ScAl in Pm-3m, Bi migration by the vacancy mechanism, starting from Bi on Sc's site and a vacancy of Sc, whose lowest pair has Bi moved to Al's site by r²SCAN (remark: not checked against measurements; the whole cell distorts, so it may depend on the cell's size; an upper bound; activation energies built on it missed their lab check) => barrier to long-range 3D migration 1.53 eV, E_saddle,max (solute hops) − E_min (solute–vacancy pair) 1.51 eV